LAK on r2SCAN geometries gives an O atom (bonded to 2 In and 2 Zn; 2.87 Å from the defect) at an O vacancy holding one H (charge -1; as H on metal; the missing O was bonded to 1 In and 3 Zn; nearest metals Zn at 1.8 Å, Zn at 2.1 Å, In at 2.2 Å, Zn at 2.4 Å and Zn at 3.3 Å) in a-In-Zn-O (cation ratio In:Zn = 1:1) (remark: such values missed their lab check; a learned potential made the glass; it may ionize in a larger cell; metals trap two of the electrons, and in HSE06 such forms are almost never as stable as charge +1) a quadrupole coupling C_Q of ¹⁷O of 4.16 MHz.

HSE06 predicts that two adjacent Se vacancies across the layer in suspended single-layer 1T-PtSe<sub>2</sub> (remark: an unsure charge correction; such values missed their lab check) has a transition level above valence band (+2/+1) of -0.27 eV, a transition level below conduction band (+2/+1) of 2.25 eV and a transition level relative to the vacuum level (+2/+1) of -6.40 eV.

RPBE//r2SCAN+rVV10 gives the reaction Al* + 3 F* + 2 Ga(NMe2)3(g) → Al vacancy + AlF(NMe2)2(g) + 2 GaF(NMe2)2(g) at a top Al atom (originally bonded to 5 F) on amorphous AlF<sub>3</sub> (1.39 nm² cell) (remark: r2SCAN+rVV10 missed its lab check on which materials etch; one site of one small amorphous model) an overall reaction energy per atom removed of 2.71 eV.

harmonic transition-state theory on optB88-vdW//rev-vdW-DF2 predicts that the reaction Co(tmeda)Cl* → CoCl* + tmeda* on Si-terminated CoSi2(111) (tmeda: tetramethylethylenediamine) (remark: the same calculation in rev-vdW-DF2 missed its lab check on barriers; only an estimate, as no saddle converged) has a log10 of the forward rate constant in s⁻¹ (200 °C) of 10.6, a log10 of the forward rate constant in s⁻¹ (300 °C) of 11.0, a log10 of the forward rate constant in s⁻¹ (400 °C) of 11.3 and a log10 of the backward rate constant in s⁻¹ (300 °C, per site at unit coverages) of 9.0.

PBEsol on r2SCAN geometries predicts that a neutral vacant silicon site in hexagonal TaSi<sub>2</sub> (P6<sub>2</sub>22) (rich limits set by the pure elements or spontaneous vacancies, ignoring other compounds) (remark: not checked against measurements) has a formation energy (Ta-rich) of 1.44 eV and a formation energy (Si-rich) of 2.31 eV.

r2SCAN+rVV10 predicts that a surface O atom (bonded to 3 Hf, and to Hf of the adsorbate; 1.3 Å below the adsorbate-free surface's top heavy atom) beside intact adsorbed HfF4 on hydroxylated monoclinic HfO2(-111), with 2.3 terminal OH and 2.3 bridging OH per nm² (coverage 0.76 per nm²) has a shortest bond length O-Hf of 2.20 Å, a longest bond length O-Hf of 2.28 Å and a bond length O-Hf (to the adsorbate) of 2.18 Å.

r2SCAN+rVV10 gives one H2O molecule in porous organosilicate glass (SiCOH) with a CH3:Si ratio of 2:3 (Si<sub>27</sub>C<sub>18</sub>O<sub>45</sub>H<sub>54</sub> model) (at one cell's lowest site, centred 2.69 Å from the nearest atom of the undisturbed glass, closest contact H to O 1.99 Å, at rest) (remark: the glass is a bond-switching model) a harmonic wavenumber of the guest with the glass held still (7th highest mode) of 140 cm-1 and a harmonic wavenumber of the guest with the glass held still (8th highest mode) of 120 cm-1.

r2SCAN predicts that an O atom (bonded to 1 In, 2 Ga and 1 Zn; 2.79 Å from the defect) at an O vacancy holding one H (charge +1; as H on metal; the missing O was bonded to 2 Ga and 1 Zn; nearest metals Ga at 1.8 Å, Ga at 2.0 Å, Zn at 2.7 Å, Zn at 2.9 Å and Zn at 3.2 Å) in InGaZnO<sub>4</sub> (amorphous, quench rate = 3 K/ps) (remark: such values missed their lab check; a learned potential made the glass) has a quadrupole coupling C_Q of ¹⁷O of 2.24 MHz and a field-gradient asymmetry η of 0.52.

PBEsol gives Hf<sub>0.5</sub>Zr<sub>0.5</sub>O<sub>2</sub> in the tetragonal P42/nmc structure with Al replacing 12.5% of the cations, charge-balanced by vacancies on 3.12% of the O sites (clamped to the polar phase's (001) plane at 0% biaxial strain, in its own lowest orientation, one quasi-random Hf14Zr14Al4O62 cell) (remark: not checked against measurements; the tetragonal cell is distorted, and is tetragonal only on average) a calculated band gap (counting any defect levels) of 3.83 eV.

r2SCAN-D4//ωB97X-D3(BJ) predicts that the gas-phase dissociative electron attachment e⁻ + AlCl(OSiMe3) → AlCl + OSiMe3⁻ (remark: not checked against measurements) has a thermochemical threshold energy at 0 K of 1.04 eV.

HSE06 predicts that O vacancy with added Cl near the amorphous SiO<sub>2</sub>/amorphous InGaZnO<sub>4</sub> interface (3.3 Å into the amorphous InGaZnO4 from interface 1) (remark: one site in one model; includes a wider rearrangement of the stack; a lower structure may be missing; not checked against measurements) has a binding energy (positive if bound) relative to a free Cl atom (Fermi level at the VBM of amorphous InGaZnO4) of -0.65 eV, a binding energy (positive if bound) relative to a free Cl atom (Fermi level at mid-gap of amorphous InGaZnO4) of 0.67 eV and a binding energy (positive if bound) relative to a free Cl atom (Fermi level at the CBM of amorphous InGaZnO4) of 1.98 eV.

dielectric-dependent range-separated hybrid r2SCAN gives In on Mo's site in free-standing monolayer 2H-MoSe2 a most stable charge with Fermi level in mid gap of 0.00 e, a highest stable charge of 1 e and a lowest stable charge of -2 e.

r2SCAN predicts that w-GaN:Sc with Sc at 25% of cation sites (stress-free, one quasi-random Ga36Sc12N48 cell, single domain) (remark: not checked against measurements) has an elastic constant C11 of 300 GPa, an elastic constant C12 of 138 GPa, an elastic constant C13 of 117 GPa, an elastic constant C33 of 270 GPa and an elastic constant C44 of 82 GPa.

RPBE//rev-vdW-DF2 gives CH<sub>3</sub>NCH<sub>2</sub> adsorbed on Ti<sub>5</sub>Si<sub>3</sub>(0001) exposing both Si and Ti atoms (remark: the same calculation in rev-vdW-DF2 missed its lab check on binding energies; its magnetic state may differ from rev-vdW-DF2's; the program warned about an electronic state) a harmonic free energy of adsorption at 10 Pa (200 °C) of -0.24 eV, a harmonic free energy of adsorption at 10 Pa (300 °C) of 0.04 eV and a harmonic free energy of adsorption at 10 Pa (400 °C) of 0.32 eV.

r2SCAN + T-matrix and Boltzmann transport predicts that molybdenum at the gallium position in GaN (charge +3, no free-carrier scattering, 1e20 defects/cm³, averaged over directions) (remark: this method missed its lab check on dopants that give free carriers; the defect's scattering is probably a little low) has a reduction of the lattice thermal conductivity at 300 K of 48 % and an added thermal resistivity at 300 K of 3.9 m K/kW.

r2SCAN+rVV10 predicts that the band of the in-plane vibration of H bonded to three W (the lower in wavenumber of 2 such; one mode per cell) at the reacting site before the step Cl* + H* → HCl (earlier: HCl dissociates at a bond to H) on clean W(110) (1.1 nm² cell) (remark: such values missed their lab check in r2SCAN+rVV10) has a harmonic wavenumber of 793 cm-1 and a harmonic wavenumber with D in place of H of 561 cm-1.